First-principles data

Co (#225), (111) surface, 18.3 Å film / MEAM (force field) / surface energy 2.1 J/m² [experiment: Co (Fm-3m): mean surface energy = 2.282 J/m² (high temperature, near melting point)]
rock salt SiC / DFT-r2SCAN / density of states within about 0.2 eV of the Fermi level 0.117 states/eV per atom
FeNiP (P-62m), neutral Fe-on-Ni antisite, 27-atom cell, from the pure elements / DFT-PBEsol / defect formation energy 0.0 eV
Ta-Mo compound TaMo₅ (#123) / optB88-vdW / density of states within about 0.4 eV of the Fermi level 0.567 states/eV per atom
SnSi5 (Imm2), (010) surface, 5.9 Å film, hydrogen-capped / DFT-r2SCAN / calculated smallest direct gap 1.341 eV
Mo2Co (I4/mcm) / PET-OMat-S (machine-learned potential) / bulk modulus 243 GPa
Ge₃Si₃N₈ (#6), neutral Ge-site vacancy (site 2 of 3), 28-atom cell / RPBE / calculated widest gap near the Fermi level 2.402 eV / calculated gap between filled and empty levels 0.000 eV
TaLuLaAsO₈ (#8) / MACE-MPA-0 (machine-learned potential) (remark: doubtful: the cell and its end members may not have kept one structure) / energy of mixing from La2TaAsO8 and Lu2TaAsO8 in the Cm structure 10.36 meV/atom